Simulation summary

Compound, Symmetry, System, Theory, Remark, Result
aqueous Si-C bond breaking with water as the reactant (Si(OH)3-CH2SiH3 cluster for SiC or SiCO), -, "6 further explicit waters, in pure water, a second alternative to the lowest path found, direct path with no adduct", r2SCAN-D4/SMD//B3LYP-D4, this method missed its lab check, Gibbs energy barrier at 25 °C (largest rise from the reactants or any minimum reached first) 169.3 kJ/mol
monoclinic (P21/c) ZrO2 with La on 6.25% of the cation sites and compensating vacancies on 1.56% of the O sites, -, "clamped to the polar phase's (111) plane at 0% biaxial strain, in its own lowest orientation, one quasi-random Zr30La2O63 cell", PBEsol, not checked against measurements; the monoclinic phase is strongly distorted, energy relative to the polar Pca21 film 54.7 meV per formula unit
monoclinic ZrO2, P21/c, "Hf on Zr's site next to interstitial O, charge -1, spin 1/2, about C1 symmetry, nucleus: O with 3 Zr at 2.05 to 2.16 Å, 2.51 Å from the atom with the most spin", PBEsol on HSE06 geometries, "this charge is never the stable one; the sign means little, as η is near 1", quadrupole coupling eQVzz/h of ¹⁷O 0.65 MHz
gaseous AsMe2(SiMe3), -, name: dimethyl(trimethylsilyl)arsine, CCSD(T)//ωB97X-D3(BJ), not checked against measurements, vertical ionization energy 8.10 eV; adiabatic ionization energy 7.40 eV
single Sb adatom at a square-microfacet (A-type) step on the Re(0001) surface, -, -, r2SCAN+rVV10, -, energy at the step's foot relative to the terrace -1.178 eV
amorphous Ga-Zn oxide (Ga:Zn = 2:1), -, "O atom (bonded to 2 Ga and 1 Zn at 1.86 to 2.12 Å), defect-free, quenched sample 7", r2SCAN with semicore states, such values missed their lab check; a learned potential made the glass, quadrupole coupling C_Q of ¹⁷O 4.36 MHz
the reaction CH2CHCHCH* + O* → CH2CHCCH* + OH* on Ir(100), -, -, harmonic transition-state theory on r2SCAN+rVV10//rev-vdW-DF2, the same calculation in rev-vdW-DF2 missed its lab check on barriers, "log10 of the forward rate constant in s⁻¹ (200 °C, per site at unit coverages) 0.2; log10 of the forward rate constant in s⁻¹ (300 °C, per site at unit coverages) 2.5; log10 of the forward rate constant in s⁻¹ (400 °C, per site at unit coverages) 4.1; log10 of the backward rate constant in s⁻¹ (300 °C, per site at unit coverages) -1.7"
3C-carborundum, -, "Cu incorporated on the Si sublattice (CuSi), 3C polytype, charge -2, spin 1/2, about C1 symmetry, nucleus: C with 3 Si at 1.80 to 1.82 Å and 1 Cu at 2.04 Å, 2.04 Å from the atom with the most spin", HSE06, -, principal ¹³C hyperfine value (smallest in size) 2.58 MHz; principal ¹³C hyperfine value (middle in size) 3.85 MHz; principal ¹³C hyperfine value (largest in size) 17.9 MHz; core-polarization part of the isotropic ¹³C hyperfine coupling -4.91 MHz